YScZn2Sn2 (P63/mmc); PBEsol with spin–orbit coupling; resistivity rise at 300 K: 0.36 % per K; resistivity at 77 K: 3.3 μΩ cm; resistivity of 8nm wire along best of three axes at 300 K: 52 μΩ cm; current weighted mean free path at 300 K: 20 nm; Drude lifetime at 300 K: 34 fs; electronic thermal conductivity by Wiedemann Franz at 300 K: 36 W/(m K)
intermetallic TiTa5Ir2 (P-4m2); PBEsol with spin–orbit coupling; resistivity rise at 300 K: 0.36 % per K; resistivity at 77 K: 4.0 μΩ cm; resistivity of 8nm wire along best of three axes at 300 K: 35 μΩ cm; current weighted mean free path at 300 K: 6.3 nm; Drude lifetime at 300 K: 13 fs; electronic thermal conductivity by Wiedemann Franz at 300 K: 28 W/(m K)
HoNi2Si2 (I4/mmm); r2SCAN; resistivity rise at 300 K: 0.38 % per K; resistivity at 77 K: 2.4 μΩ cm; resistivity of 8nm wire along best of three axes at 300 K: 19 μΩ cm; current weighted mean free path at 300 K: 7.0 nm; Drude lifetime at 300 K: 11 fs; electronic thermal conductivity by Wiedemann Franz at 300 K: 44 W/(m K)
HfGe (Fm-3m); r2SCAN; resistivity rise at 300 K: 0.36 % per K; resistivity at 77 K: 3.9 μΩ cm; resistivity of 8nm wire along best of three axes at 300 K: 52 μΩ cm; current weighted mean free path at 300 K: 13 nm; Drude lifetime at 300 K: 19 fs; electronic thermal conductivity by Wiedemann Franz at 300 K: 30 W/(m K)
LaPtGe2 (Cmcm); PBEsol with spin–orbit coupling; resistivity rise at 300 K: 0.35 % per K; resistivity at 77 K: 7.3 μΩ cm; resistivity of 8nm wire along best of three axes at 300 K: 41 μΩ cm; current weighted mean free path at 300 K: 5.6 nm; Drude lifetime at 300 K: 8.4 fs; electronic thermal conductivity by Wiedemann Franz at 300 K: 20 W/(m K)
BaTaS3 (barium tantalum sulfide) (P63/mmc); PBEsol with spin–orbit coupling; resistivity rise at 300 K: 0.36 % per K; resistivity at 77 K: 19 μΩ cm; resistivity of 8nm wire along best of three axes at 300 K: 80 μΩ cm; current weighted mean free path at 300 K: 3.9 nm; Drude lifetime at 300 K: 7.3 fs; electronic thermal conductivity by Wiedemann Franz at 300 K: 6.7 W/(m K)
A15 Nb3Ir; PBEsol with spin–orbit coupling; resistivity rise at 300 K: 0.37 % per K; resistivity at 77 K: 7.4 μΩ cm; resistivity of 8nm wire along best of three axes at 300 K: 65 μΩ cm; current weighted mean free path at 300 K: 3.1 nm; Drude lifetime at 300 K: 6.6 fs; electronic thermal conductivity by Wiedemann Franz at 300 K: 14 W/(m K)
hexagonal YPdAl (P-62m); r2SCAN; resistivity rise at 300 K: 0.36 % per K; resistivity at 77 K: 6.0 μΩ cm; resistivity of 8nm wire along best of three axes at 300 K: 24 μΩ cm; current weighted mean free path at 300 K: 4.2 nm; Drude lifetime at 300 K: 7.9 fs; electronic thermal conductivity by Wiedemann Franz at 300 K: 21 W/(m K)
NdNiSi2 (neodymium nickel silicide) (Cmcm); r2SCAN; resistivity rise at 300 K: 0.39 % per K; resistivity at 77 K: 2.4 μΩ cm; resistivity of 8nm wire along best of three axes at 300 K: 30 μΩ cm; current weighted mean free path at 300 K: 7.7 nm; Drude lifetime at 300 K: 11 fs; electronic thermal conductivity by Wiedemann Franz at 300 K: 36 W/(m K)
YAg2 (I4/mmm); r2SCAN; resistivity rise at 300 K: 0.35 % per K; resistivity at 77 K: 2.2 μΩ cm; resistivity of 8nm wire along best of three axes at 300 K: 27 μΩ cm; current weighted mean free path at 300 K: 16 nm; Drude lifetime at 300 K: 21 fs; electronic thermal conductivity by Wiedemann Franz at 300 K: 66 W/(m K)
Ca2RhAgN (calcium rhodium silver nitride) (P4/mmm); r2SCAN; resistivity rise at 300 K: 0.39 % per K; resistivity at 77 K: 1.3 μΩ cm; resistivity of 8nm wire along best of three axes at 300 K: 6.5 μΩ cm; current weighted mean free path at 300 K: 18 nm; Drude lifetime at 300 K: 27 fs; electronic thermal conductivity by Wiedemann Franz at 300 K: 88 W/(m K)
scandium(II) oxide (Pmmn); r2SCAN; resistivity rise at 300 K: 0.44 % per K; resistivity at 77 K: 2.9 μΩ cm; resistivity of 8nm wire along best of three axes at 300 K: 49 μΩ cm; current weighted mean free path at 300 K: 8.7 nm; Drude lifetime at 300 K: 22 fs; electronic thermal conductivity by Wiedemann Franz at 300 K: 18 W/(m K)
intermetallic BaAuAl2 (Cmcm); PBEsol with spin–orbit coupling; resistivity rise at 300 K: 0.36 % per K; resistivity at 77 K: 5.0 μΩ cm; resistivity of 8nm wire along best of three axes at 300 K: 36 μΩ cm; current weighted mean free path at 300 K: 7.4 nm; Drude lifetime at 300 K: 12 fs; electronic thermal conductivity by Wiedemann Franz at 300 K: 25 W/(m K)
intermetallic WRu3 (P63/mmc); PBEsol with spin–orbit coupling; resistivity rise at 300 K: 0.37 % per K; resistivity at 77 K: 3.5 μΩ cm; resistivity of 8nm wire along best of three axes at 300 K: 22 μΩ cm; current weighted mean free path at 300 K: 3.6 nm; Drude lifetime at 300 K: 6.4 fs; electronic thermal conductivity by Wiedemann Franz at 300 K: 28 W/(m K)
tungsten digermanide (Pnma); r2SCAN; resistivity rise at 300 K: 0.38 % per K; resistivity at 77 K: 4.5 μΩ cm; resistivity of 8nm wire along best of three axes at 300 K: 92 μΩ cm; current weighted mean free path at 300 K: 22 nm; Drude lifetime at 300 K: 50 fs; electronic thermal conductivity by Wiedemann Franz at 300 K: 20 W/(m K)
intermetallic ThAu2 (P6/mmm); PBEsol with spin–orbit coupling; resistivity rise at 300 K: 0.34 % per K; resistivity at 77 K: 4.8 μΩ cm; resistivity of 8nm wire along best of three axes at 300 K: 28 μΩ cm; current weighted mean free path at 300 K: 7.6 nm; Drude lifetime at 300 K: 11 fs; electronic thermal conductivity by Wiedemann Franz at 300 K: 34 W/(m K)
molybdenum nickel boride (Immm); r2SCAN; resistivity rise at 300 K: 0.43 % per K; resistivity at 77 K: 2.0 μΩ cm; resistivity of 8nm wire along best of three axes at 300 K: 38 μΩ cm; current weighted mean free path at 300 K: 7.9 nm; Drude lifetime at 300 K: 18 fs; electronic thermal conductivity by Wiedemann Franz at 300 K: 31 W/(m K)
La4As3 (lanthanum arsenide) (I-43d); r2SCAN; resistivity rise at 300 K: 0.34 % per K; resistivity at 77 K: 47 μΩ cm; resistivity of 8nm wire along best of three axes at 300 K: 250 μΩ cm; current weighted mean free path at 300 K: 1.1 nm; Drude lifetime at 300 K: 4.4 fs; electronic thermal conductivity by Wiedemann Franz at 300 K: 3.3 W/(m K)
intermetallic La3RhIn3Sn2 (P-62m); PBEsol with spin–orbit coupling; resistivity rise at 300 K: 0.35 % per K; resistivity at 77 K: 8.6 μΩ cm; resistivity of 8nm wire along best of three axes at 300 K: 58 μΩ cm; current weighted mean free path at 300 K: 8.9 nm; Drude lifetime at 300 K: 19 fs; electronic thermal conductivity by Wiedemann Franz at 300 K: 16 W/(m K)
intermetallic Sr2ZnSn3 (P63/mmc); PBEsol with spin–orbit coupling; resistivity rise at 300 K: 0.34 % per K; resistivity at 77 K: 18 μΩ cm; resistivity of 8nm wire along best of three axes at 300 K: 160 μΩ cm; current weighted mean free path at 300 K: 12 nm; Drude lifetime at 300 K: 25 fs; electronic thermal conductivity by Wiedemann Franz at 300 K: 8.5 W/(m K)
WMo3 (P2/m); r2SCAN; resistivity rise at 300 K: 0.38 % per K; resistivity at 77 K: 0.62 μΩ cm; resistivity of 8nm wire along best of three axes at 300 K: 11 μΩ cm; current weighted mean free path at 300 K: 14 nm; Drude lifetime at 300 K: 13 fs; electronic thermal conductivity by Wiedemann Franz at 300 K: 130 W/(m K)
Zr5Ge3 (zirconium germanide) (P63/mcm); r2SCAN; resistivity rise at 300 K: 0.37 % per K; resistivity at 77 K: 6.4 μΩ cm; current weighted mean free path at 300 K: 6.3 nm; Drude lifetime at 300 K: 14 fs; electronic thermal conductivity by Wiedemann Franz at 300 K: 17 W/(m K); plasma energy: 2.8 eV
LaRh3B2 (lanthanum rhodium boride) (P6/mmm); r2SCAN; resistivity rise at 300 K: 0.37 % per K; resistivity at 77 K: 5.6 μΩ cm; resistivity of 8nm wire along best of three axes at 300 K: 18 μΩ cm; current weighted mean free path at 300 K: 4.6 nm; Drude lifetime at 300 K: 5.8 fs; electronic thermal conductivity by Wiedemann Franz at 300 K: 23 W/(m K)
antiperovskite Ti3InC; r2SCAN; resistivity rise at 300 K: 0.39 % per K; resistivity at 77 K: 5.2 μΩ cm; resistivity of 8nm wire along best of three axes at 300 K: 66 μΩ cm; current weighted mean free path at 300 K: 4.0 nm; Drude lifetime at 300 K: 14 fs; electronic thermal conductivity by Wiedemann Franz at 300 K: 17 W/(m K)